TlAsTe2 (space group R3m) by HSE06 => cell parameter a 4.186 angstrom, cell parameter along the c axis 24.50 angstrom, density ρ 7.163 g/cm3, avg. NN distance r_NN 2.999 angstrom